With r2SCAN, we obtain for Al substituting for Ir at the coincidence interface of IrAl(110) with O-terminated α-quartz SiO2(0001) (one antisite atom per 1.27 nm², matched at 10:6 surface cells, rotated by 0°, SiO2 strained by 1.4% and -0.6%) (remark: not checked against measurements; an idealized interface, with no sites tried inside the SiO2; the partner has distorted; the host has moments that may be an artifact) a segregation energy from a substitutional site in bulk IrAl (negative if bound) (most stable site) of -5.19 eV. With PBEsol, we obtain for the Σ3 (112)[1-10] symmetric tilt CSL boundary in CsCl-type IrAl with Al substituted by Co (0.88 nm² per solute atom) (remark: not checked against measurements) a segregation energy from a substitutional site in bulk IrAl (negative if bound) (most stable site) of -0.17 eV.